| crystal | system | functional | remark | EA [eV] |
|---|---|---|---|---|
| ScAsSe2Te | sheet | PBE | doubtful | 4.3 |
| GeSb2Te4 | sheet | HSEsol | - | 4.3 |
| Pb2SSe | freestanding sheet | LDA | doubtful | 3.3 |
| Sn2Ge2SeTe3 | freestanding sheet, +0.8% biaxial strain in its plane | HSE03 | doubtful | 3.6 |
| SnGeS2 | sheet, +1.5% uniaxial strain in its plane, at right angles to a shortest lattice vector | rev-vdW-DF2 | - | 4.1 |
| WMo3S8 | freestanding sheet | PBE | - | 4.2 |
| TiSSe | freestanding sheet, on the lattice of HfSSe | r2SCAN | doubtful | 5.5 |
| In5GaSe6 | sheet, +3% biaxial strain in its plane | BLYP | - | 4.3 |
| W3MoS7Te | sheet, +1.2% biaxial strain in its plane | revTPSS | doubtful | 3.9 |
| GeSb2Se4 | freestanding sheet | PBEsol | doubtful | 4.8 |
| Cu2MnBr6 | freestanding sheet, +0.75% biaxial strain in its plane | LDA | - | 5.8 |
| MoSSe | sheet | PBE | - | 4.1 |
| ZnSnO2 | freestanding sheet | PBE+D3(BJ) | doubtful | 2.1 |
| Mo3S5Te | freestanding sheet | HSE06@PBE | doubtful | 4.5 |
| Sb2SeTe2 | freestanding sheet, +0.75% uniaxial strain along a shortest lattice vector | PBE0@PBE | doubtful | 3.8 |
| SnGeSeTe | freestanding sheet, +1.6% uniaxial strain in its plane, at right angles to a shortest lattice vector, other dimensions held | PBE+D3(BJ) | doubtful | 3.5 |